Computed values

## In2SrBaAs2 (Pm)
DFT-PBEsol results
density: 5.519 g/cm³
mean distance to the nearest neighbour: 2.890 Å
lattice constant a: 5.502 Å
lattice constant b: 4.363 Å
lattice constant c: 7.575 Å
β of the conventional cell: 90.04 °

## HfSc2GeO7 (Cmc2_1)
DFT-PBE results
formation energy: -2.83 eV/atom